| Formula | Symmetry | Case | Method | Remark | Result |
|---|---|---|---|---|---|
| Mo4SeTe7 | P3m1, trigonal | -3.6% biaxial strain in the (0001) plane, other dimensions held | rev-vdW-DF2 | doubtful: two programs disagree under rev-vdW-DF2 | hole mass (harmonic mean over directions) 0.786 m_e |
| TiMoPd4 | C2/m | - | r2SCAN meta-GGA | - | volume 15 Å³/atom |
| NbAsP | P2/c, monoclinic | - | HLE16 | - | calculated band gap 0.0 eV |
| SbS2 | C2/m | - | rev-vdW-DF2 | - | volume 25 Å³/atom |
| iron telluride (FeTe) | Fm-3m, cubic | - | WC | not the ground state | net magnetic moment 1.3 μB/atom |
| sodium actinium osmium selenide (NaAc2OsSe6) | Fm-3m, cubic | - | DFT-LDA | - | volume 24 Å³/atom |
| chromium silicide (Cr11Si5) | Pm-3m, cubic | - | MS-PBEl | doubtful | density of states within about 0.4 eV of the Fermi level 0.499 states/eV per atom; spin polarisation near the Fermi level -87.14 %; largest spin moment on one atom 1.745 μB |
| BaPbSn2O6 | Pmm2 | -1.5% biaxial strain in the (010) plane | TPSS | doubtful | hole mass (harmonic mean over directions) 1.294 m_e |
| C2H4P4 | Cc | - | r2SCAN+D3(BJ)-ATM | - | volume 17 Å³/atom |
| In2Ga2PAsSb2 | Amm2, orthorhombic | on the lattice of Al2In2PAsSb2 | HSE06 hybrid DFT | - | calculated band gap 0.2 eV |
| SrCu2SiSe4 | I222, orthorhombic | - | DFT-LDA | - | formation energy -0.7 eV/atom |
| Sn3PtS7Te | R3m, rhombohedral | - | DFT (PBEsol) | - | hole mass (harmonic mean over directions) 0.815 m_e; shear modulus (Hill average) 24.88 GPa; Young's modulus (Hill average) 62.16 GPa; elastic constant C11 66.49 GPa; elastic constant C12 21.70 GPa |
| Cd7ZnS7Se | R3m, rhombohedral | - | r2SCAN meta-GGA | - | calculated smallest direct gap 1.525 eV |
| NbWIrCu intermetallic | Pmm2, orthorhombic | - | r2SCAN meta-GGA | - | density of states within about 0.2 eV of the Fermi level 0.588 states/eV per atom; mean Fermi velocity 4.454 10⁵ m/s |
| sodium copper phosphide (Na4CuP2) | R-3m, rhombohedral | - | MACE-MPA-0 (machine-learned potential) | - | bulk modulus 34 GPa |
| Li4Ba2SrCaP4 | C2/m, monoclinic | -1.5% uniaxial strain along [100] | HSE06 hybrid DFT | - | volume 23 Å³/atom |